Computed values

Q: What does r2SCAN give for As at the Ge position in tetragonal GeO2 (in the q = +1 charge state)?
A: The displacement of As from the lattice site is 0.00 Å.